DFT results

transition-state theory on rev-vdW-DF2//r2SCAN+rVV10 predicts that RuO4 adsorbed on a full inhibitor layer of methanesulfonic acid (bound by MeSO3H + NH2* → CH3SO3* + NH3; 3.4 per nm²), less one molecule per cell, on amorphous Si3N4 with 4.3 NH2 and 4.3 NH per nm² (1.16 nm² cell, gas at 10 Pa) (remark: not checked against measurements; one patch of a glass that a learned potential made; the slab has a lower form; with estimated vibrations) has a log10 of the fractional coverage of physisorbed or chemisorbed intact molecules in equilibrium with the gas at 250 °C, not counting reactions of -6.7. PBE0-D3(BJ) predicts that the gas-phase reaction SeMe(iBu) → SeMe + iBu has a BDE_298 of 254.0 kJ mol⁻¹ and an entropy of reaction at 298 K and 1 bar of 175 J/(mol K).